First-principles data

Calculations on K$_{4}$HgP$_{2}$ in R$\bar{3}$m (+1% equibiaxial strain in (11$\bar{2}$0)) with LDA yield an effective mass of electrons of 0.29 m_e.
With r2SCAN+D3(BJ), we obtain for CClAs in I4mm an effective mass of electrons of 1.06 m_e.
With r2SCAN-L, we obtain for Pb2Cd4Se3Te3 in Cm (at 1.5 GPa) an effective mass of electrons of 0.44 m_e.
Calculations on Br$_{3}$F in Cmc2$_{1}$ with optPBE-vdW yield an effective mass of electrons of 0.68 m_e.